Computed values

[GGA-PBEsol] LaZnAl2Ge (I4mm): average DOS within approximately ±0.2 eV of the Fermi level = 0.490 states/eV per atom
[GGA-PBEsol] NbAu2 (P6/mmm), +1% isotropic strain within the (0001) plane: average DOS within approximately ±0.2 eV of the Fermi level = 0.326 states/eV per atom, E_strained − E_unstrained = 4.511 meV atom⁻¹, half-trace of the in-plane stress tensor (compression negative) = 4.401 GPa
[SCAN+rVV10] NpFe2Si2 (I4/mmm), +3% isotropic strain within the (001) plane (remark: doubtful): average DOS within approximately ±0.2 eV of the Fermi level = 1.035 states/eV per atom, spin polarisation near the Fermi level = -39.32 %, largest single-site spin moment (m_max) = 3.397 μB
[DFT-LDA] SrMg2Zn2 (I4/mmm): average DOS within approximately ±0.2 eV of the Fermi level = 0.588 states/eV per atom
[vdW-DF-cx] Mo4GeC2P (P-6m2): average DOS within approximately ±0.2 eV of the Fermi level = 0.656 states/eV per atom
[HSE06 hybrid DFT] YRhC (P42/mmc): average DOS within approximately ±0.2 eV of the Fermi level = 0.395 states/eV per atom
[SOGGA11] Mn5ZnGa4 (P4/mmm), (001) biaxial strain, ε_∥ = +2.4%, ε_⊥ = 0: average DOS within approximately ±0.2 eV of the Fermi level = 0.581 states/eV per atom, spin polarisation near the Fermi level = -32.68 %, largest single-site spin moment (m_max) = 2.517 μB
[GGA-PBEsol] Fe2Co3Pd4 (C2/m): average DOS within approximately ±0.2 eV of the Fermi level = 0.927 states/eV per atom, spin polarisation near the Fermi level = -70.58 %, largest single-site spin moment (m_max) = 2.948 μB